Calculated properties

crystal, space group, system, method, "near-Fermi-level density of states (DOS, window half-width ≈ 0.4 eV) [states/eV per atom]"
monoclinic hafnium disilicide (HfSi₂), C2/c, "Pb substitutional on Si (next to 6 Hf and 2 Si), site fraction 1/20", r²SCAN, 0.258